{"compound": "AlN(0001) with 75% F coverage relative to the top-layer Al sites", "system": "surface Al atom (bonded to 3 N; 2.0 Å below the adsorbate-free surface's top heavy atom) beside intact adsorbed SiH2Cl2, adsorption density 1.00 nm⁻²", "method": "r2SCAN ΔSCF on r2SCAN+rVV10 geometries", "remark": "its lab check passed, but had no case like this; the slab has an unscreened polarization field; at best metastable, as a reacted form is lower; a bond of the surface opens", "Al 2p3/2 final-state shift vs. the substrate line [eV]": 0.21}